DFT results

Q: What does HSE06 hybrid DFT give for O vacancy with added H near the amorphous Al₂O₃/amorphous SiO₂ interface (2.6 Å into the amorphous Al2O3 from interface 1) (remark: one site in one model)?
A: The net spin moment (charge state -1) is 0.00 μB, the length of the H atom's shortest bond, to Al (charge state -1) is 1.577 Å and the intrinsic atomic orbital (IAO) charge of the H atom (charge state -1) is -0.23 e.

Q: What does HSE06 hybrid DFT give for an interstitial H atom near the interface of a GeO₂ layer on Ge(001) (7.7 Å into the Ge from interface 2, bonded to 2 Ge at charge +1, bonded to 1 Ge at charge -1) (remark: one site in one model; its depth differs with its charge)?
A: The net spin moment (charge state -1) is 0.00 μB, the length of the H atom's shortest bond, to Ge (charge state -1) is 1.667 Å and the intrinsic atomic orbital (IAO) charge of the H atom (charge state -1) is -0.18 e.